With r2SCAN+rVV10 with HSE06 band edges, we obtain for P4/mmm CoPt(001) on P-3m1 Rb2PtC2(10-10) (remark: this method failed a lab check: a barrier's change between two metals on one substrate) an electron barrier of 1.44 eV and a hole barrier of 0.0461 eV.
Calculations on BeTe(110) grown on BaSnO$_3$(110) with r2SCAN+rVV10 yield a work of separation of 1.90 J/m², a shortest distance across of 1.46 Å and an interface dipole of 0.154 eV.